When a C atom (in C4H12N, which has no bond to the surface; bonded to 2 H, N and C; one of 2 alike) of reacted HNEt2 (turned into C4H12N (with H from the slab, with no bond to the surface)) on OH-terminated α-quartz SiO2(0001) with 9.7 OH nm⁻² as geminal silanols (coverage 0.70 per nm²) is calculated with r²SCAN ΔSCF on r²SCAN+rVV10 geometries (remark: its lab check passed, but had no case like this; other products may be lower), the C 1s binding energy (referenced to the vacuum level of the adsorbate-free surface, calibrated to one measured line) is 292.45 eV.